According to r²SCAN, Au4Cu2LiZn2 (C2/m) has a bulk elastic modulus of 123 GPa.
At the PET-MAD-S 1.6 (machine-learned potential) level, Ba2Sn3PbTe6 (Cm) shows a bulk elastic modulus of 36 GPa.
At the PET-OMat-S (machine-learned potential) level, HfTa4Si3 (I4/mcm) shows a bulk elastic modulus of 191 GPa.
According to SevenNet-0 (machine-learned potential), Ge3Se5O (P1) has a bulk elastic modulus of 25 GPa.
At the MEAM (force field) level, CoNi4 (R-3m) shows a bulk elastic modulus of 201 GPa.
At the PBEsol level, SrFe2O6 (P-31m) (remark: not the ground state) shows a bulk elastic modulus of 113 GPa.
At the PET-OMat-S (machine-learned potential) level, SrNi4O8 (R-3m) (remark: doubtful: the cell is unstable against strain in DFT) shows a bulk elastic modulus of 85 GPa.
According to PET-OMAD-S (machine-learned potential), MgBeSi2As4 (I-4) has a bulk elastic modulus of 69 GPa.
At the PBEsol level, Nb4CrN5 (I4/m) shows a bulk elastic modulus of 318 GPa.
At the SevenNet-l3i5+D3(BJ) (machine-learned potential) level, RbLiSnBrCl5 (P1) shows a bulk elastic modulus of 14 GPa.
According to HSE06, Pt2Cu3 (P4/mmm) has a bulk elastic modulus of 177 GPa.
At the PET-OMat-S (machine-learned potential) level, Ta2Nb2C5 (Cm) shows a bulk elastic modulus of 242 GPa.
At the PBEsol level, ordered Ga2SiSe0.5S0.5 (I-4) shows a bulk elastic modulus of 66 GPa.
According to MACE-MPA-0 (machine-learned potential), Hf5Mn4Ru (P4/mmm) has a bulk elastic modulus of 140 GPa.
According to PET-OMat-S (machine-learned potential), MgLa2Zn3 (P4/mmm) (remark: doubtful: it relaxed to a cell whose proportions differ from the given one's by over 8%) has a bulk elastic modulus of 41 GPa.
According to MACE-MPA-0 (machine-learned potential), ordered Hf1.75Ti0.25TaFe (C2/m) has a bulk elastic modulus of 143 GPa.
At the SevenNet-l3i5 (machine-learned potential) level, TaVSi (P-62m) shows a bulk elastic modulus of 203 GPa.
At the r²SCAN level, Ti2NbWCu2 (P4mm) shows a bulk elastic modulus of 169 GPa.
At the PBEsol level, SrSbAsO6 (P312) shows a bulk elastic modulus of 107 GPa.
At the MACE-MPA-0 (machine-learned potential) level, PdPt3Se8 (R-3) shows a bulk elastic modulus of 88 GPa.
According to HSE06, KMgSbBr5Cl (P1) has a bulk elastic modulus of 13 GPa.
At the PBEsol level, inverse perovskite Ba3PbO shows a bulk elastic modulus of 40 GPa.
At the PBEsol level, TaPd2 (Fmmm) (remark: doubtful: it relaxed to a cell whose proportions differ from the given one's by over 8%) shows a bulk elastic modulus of 232 GPa.
At the PET-MAD-S 1.6 (machine-learned potential) level, NaAgZnCdIn2S6 (Pm) shows a bulk elastic modulus of 51 GPa.